Calculated properties

| formula | symmetry | functional | nearest neighbours (Pd–Pt) [Å] | nearest neighbours (Nb–Pt) [Å] |
|---|---|---|---|---|
| orthorhombic Nb$_{2}$PdPt$_{3}$ | Pmm2 | r2SCAN | 2.78 | 2.79 |